| Compound | Space group | Functional | Lowest optical phonon frequency at Γ (imaginary shown as negative) [1/cm] |
|---|---|---|---|
| K2Sr2Si2O7 | P-3 | SevenNet-0 (machine-learned potential) | -148.9 |